Simulation summary

r²SCAN+U gives Li3MnAl2O6 in P-1 a magnetisation of 0.40 T.
r²SCAN+rVV10 gives C14H12CoN4O2 in C2/c a magnetisation of 0.10 T.
r2SCAN meta-GGA predicts that Sc5Au2 in Ibam has a magnetisation of 0.079 T and a spin polarisation at Fermi level of 74 %.
r²SCAN+rVV10 predicts that HgIn2PaBr6 in C2 has a magnetisation of 0.036 T.
r2SCAN meta-GGA predicts that Yb6RuO12 in R-3 has a magnetisation of 0.48 T and a spin polarisation at Fermi level of -88 %.
r²SCAN+U+rVV10 gives NaTl2MnCl6 in I4/m a magnetisation of 0.19 T.
r2SCAN meta-GGA gives Chevrel-phase LaMo6Se8 a magnetisation of 0.025 T and a spin polarisation at Fermi level of -14 %.
r2SCAN meta-GGA predicts that MgCr4Se8 in F-43m has a magnetisation of 0.41 T and a spin polarisation at Fermi level of 64 %.
r²SCAN+U predicts that Na2PbUCl8 in P2/m has a magnetisation of 0.065 T.
r²SCAN+rVV10 predicts that CrTi4Te8 in C2/m has a magnetisation of 0.21 T and a spin polarisation at Fermi level of 86 %.
r2SCAN meta-GGA gives Ni2Ru2Rh7 in P-1 a magnetisation of 0.16 T and a spin polarisation at Fermi level of -4 %.
r²SCAN+U gives Tl2PuO2F4 in C2/m a magnetisation of 0.15 T.
r²SCAN+U gives V2MoO6 in P42/mnm a magnetisation of 0.50 T and a spin polarisation at Fermi level of 100 %.
r2SCAN meta-GGA gives MnNiRhPt in Pmmm a magnetisation of 0.28 T and a spin polarisation at Fermi level of -30 %.
r2SCAN meta-GGA predicts that AgMnPuO6 in P-31c has a magnetisation of 0.41 T.
r²SCAN+U gives HgPu(PO4)2 in C2/m a magnetisation of 0.25 T.
r2SCAN meta-GGA gives V2Fe3Pt4 in C2/m a magnetisation of 0.56 T and a spin polarisation at Fermi level of -14 %.
r2SCAN meta-GGA predicts that MnSc3S6 in R3 has a magnetisation of 0.23 T and a spin polarisation at Fermi level of 100 %.
r2SCAN meta-GGA predicts that Mo2CrRh9 in P4/mmm has a magnetisation of 0.19 T and a spin polarisation at Fermi level of 29 %.
r2SCAN meta-GGA gives MgCo6P4 in P-6m2 a magnetisation of 0.19 T and a spin polarisation at Fermi level of 27 %.
r²SCAN+rVV10 predicts that Eu11Cd6Sb12 in C2/m has a magnetisation of 1.03 T and a spin polarisation at Fermi level of 83 %.
r2SCAN meta-GGA predicts that La2Co3As4 in P-4m2 has a magnetisation of 0.062 T and a spin polarisation at Fermi level of 5 %.
r2SCAN meta-GGA gives VWMoCr in F-43m a magnetisation of 0.092 T and a spin polarisation at Fermi level of 17 %.
r2SCAN meta-GGA gives CaAg2InF8 in P2/m a magnetisation of 0.073 T and a spin polarisation at Fermi level of -100 %.